Calculated properties

CaAg2WS4 (Pma2) by DFT (r2SCAN) => volumetric mass density 4.83 g/cm^3, energy above the convex hull of competing phases 104 meV/atom, cohesive energy E$_{c}$ 4.35 eV atom⁻¹
monoclinic Ga$_{2}$GeNi$_{3}$ (C2/m, #12) by DFT (r2SCAN) => volumetric mass density 8.16 g/cm^3, energy above the convex hull of competing phases 21 meV/atom, cohesive energy E$_{c}$ 4.26 eV atom⁻¹, electronic DOS g(E$_{F}$) 0.42 per eV per atom
NiMn2O6 (Pnnm) by r2SCAN+U => volumetric mass density 5.43 g/cm^3
Fe3Pd5 (Cmmm) by DFT (r2SCAN) => volumetric mass density 10.30 g/cm^3, energy above the convex hull of competing phases 17 meV/atom, cohesive energy E$_{c}$ 4.44 eV atom⁻¹, electronic DOS g(E$_{F}$) 0.61 per eV per atom
cubic Co$_{2}$FeHf$_{3}$N (F$\bar{4}$3m, #216) by DFT (r2SCAN) => volumetric mass density 12.15 g/cm^3, energy above the convex hull of competing phases 67 meV/atom, cohesive energy E$_{c}$ 6.16 eV atom⁻¹, electronic DOS g(E$_{F}$) 0.51 per eV per atom
trigonal CoCu (P$\bar{3}$m1, #164) by DFT-PBEsol => volumetric mass density 9.38 g/cm^3, energy above the convex hull of competing phases 50 meV/atom, electronic DOS g(E$_{F}$) 0.74 per eV per atom
tetragonal Br$_{2}$Se (P4$_{2}$/mnm, #136) by DFT (r2SCAN) => volumetric mass density 3.47 g/cm^3, energy above the convex hull of competing phases 137 meV/atom, cohesive energy E$_{c}$ 1.73 eV atom⁻¹
tetragonal ordered Hf$_{0.5}$Ti$_{0.5}$O$_{2}$ (I4$_{1}$/a, #88) by DFT (r2SCAN) => volumetric mass density 7.57 g/cm^3, energy above the convex hull of competing phases 19 meV/atom, cohesive energy E$_{c}$ 7.28 eV atom⁻¹ [measured: Hf0.5Ti0.5O2 (Pbcn): density = 7.21 g/cm³]
tetragonal As$_{4}$GeHgIn$_{2}$ (I$\bar{4}$2m, #121) by HSEsol => volumetric mass density 6.38 g/cm^3, energy above the convex hull of competing phases 13 meV/atom
orthorhombic Ca$_{2}$OTe (Cmcm, #63) by DFT (r2SCAN) => volumetric mass density 3.87 g/cm^3, cohesive energy E$_{c}$ 4.78 eV atom⁻¹
triclinic FNiSe$_{5}$Si$_{2}$ (P1, #1) by r2SCAN+rVV10 => volumetric mass density 4.06 g/cm^3, energy above the convex hull of competing phases 46 meV/atom, cohesive energy E$_{c}$ 4.04 eV atom⁻¹, electronic DOS g(E$_{F}$) 0.15 per eV per atom
orthorhombic La$_{3}$SbSe$_{4}$Sr (Pnma, #62) by DFT (r2SCAN) => volumetric mass density 5.34 g/cm^3, energy above the convex hull of competing phases 105 meV/atom, cohesive energy E$_{c}$ 4.99 eV atom⁻¹